Calculations on barium orthothiosilicate [P2$_1$/m] with r2SCAN+rVV10 yield an electron mass (at 2° from the normal to the ab plane) of 0.76 m_e, an electron mass (along b) of 1.2 m_e and an electron mass (at 2° from a) of 1.3 m_e.
Calculations on the Ni-Pt compound NiPt$_5$ [Cmmm] with DFT-r2SCAN (remark: elastically unstable) yield an elastic constant (C44) of -16.7 GPa, an elastic constant (C55) of 120 GPa and an elastic constant (C66) of 110 GPa.
Calculations on Y$_8$GaTe$_4$Se$_3$ [R$\bar{3}$m] with r2SCAN+rVV10 yield a mean Bader charge (Y) of 1.66 e, a mean Bader charge (Ga) of -2.32 e, a mean Bader charge (Te) of -1.47 e and a mean Bader charge (Se) of -1.70 e.
Calculations on Cs3Pb2CuCl9 [C2/m] with r2SCAN+U+rVV10 yield an electrons per atom (filled shells, Cs 5p) of 6.0, a band centre from the valence band top (filled shells, Cs 5p) of -7.23 eV, an electrons per atom (filled shells, Pb 6s) of 1.9, a band centre from the valence band top (filled shells, Pb 6s) of -6.33 eV, an electrons per atom (filled shells, Pb 6p) of 1.3 and an electrons per atom (filled shells, Cu 3d) of 9.4.
Calculations on Cr3CoIr4 [I4/mmm] with DFT-r2SCAN yield a states at Fermi level with spin-orbit coupling of 0.72 per eV per atom and a cohesive energy with spin-orbit coupling of 5.29 eV/atom.
Calculations on strontium copper oxide (SrCu$_3$O$_4$) [Pm$\bar{3}$n] with r2SCAN+U yield a net magnetic moment of 0.00 μB per atom.
Calculations on lanthanum iridium palladium boride (La$_2$Ir$_3$Pd$_2$B$_4$) [Fmmm] with DFT-r2SCAN yield a states at the Fermi level per eV per atom of its element (La 5d) of 0.63, a states at the Fermi level per eV per atom of its element (La 4f) of 0.074, a states at the Fermi level per eV per atom of its element (Ir 5d) of 0.38, a states at the Fermi level per eV per atom of its element (Pd 4d) of 0.33 and a states at the Fermi level per eV per atom of its element (B 2p) of 0.17.
With DFT-r2SCAN, we obtain for the 119Sn Mössbauer spectrum of Sc-Ru-Rh-Sn compound Sc$_4$RuRh$_2$Sn [R$\bar{3}$m] an isomer shift against CaSnO3 or SnO2 (Sn) of 1.89 mm/s, a quadrupole splitting (Sn) of -0.17 mm/s, a field gradient Vzz (Sn) of 2.02 ×10²¹ V/m² and a field gradient's asymmetry (Sn) of 0.00.